DFT results

According to r2SCAN+rVV10, Co2Te3O8 in C2/c has a D_calc of 5.68 g cm⁻³, an energy relative to competing phases of 19 meV atom⁻¹ and an atomization energy per atom of 4.28 eV atom⁻¹.

At the r2SCAN level, CrB-type CaSi in Cmcm shows a D_calc of 2.39 g cm⁻³, an energy relative to competing phases of -62 meV atom⁻¹, an atomization energy per atom of 3.98 eV atom⁻¹ and a Fermi-level density of states of 0.37 per eV per atom. As measured, it has a density of 2.39 g/cm³.

At the r2SCAN+rVV10 level, Bi₃Te₂S₂ in R-3m, rhombohedral shows a D_calc of 7.49 g cm⁻³, an atomization energy per atom of 2.96 eV atom⁻¹ and a Fermi-level density of states of 0.34 per eV per atom.

At the r2SCAN level, Mg₂Co₃Si in P6₃/mmc, hexagonal shows a D_calc of 5.31 g cm⁻³, an energy relative to competing phases of -23 meV atom⁻¹, an atomization energy per atom of 3.91 eV atom⁻¹ and a Fermi-level density of states of 0.59 per eV per atom.

According to r2SCAN, Ag2PbP2O7 in P-1 has a D_calc of 5.93 g cm⁻³, an energy relative to competing phases of 4 meV atom⁻¹ and an atomization energy per atom of 4.68 eV atom⁻¹.

According to r2SCAN+rVV10, Ba3Sc2F12 in P4/mbm has a D_calc of 4.92 g cm⁻³, an energy relative to competing phases of -46 meV atom⁻¹ and an atomization energy per atom of 5.85 eV atom⁻¹.

At the r2SCAN+U level, Cr8Hf7VF48 in I4/mmm shows a D_calc of 4.07 g cm⁻³, an energy relative to competing phases of 49 meV atom⁻¹ and a Fermi-level density of states of 0.24 per eV per atom.

At the rev-vdW-DF2 level, Y₂C electride in R-3m, rhombohedral shows a D_calc of 4.67 g cm⁻³.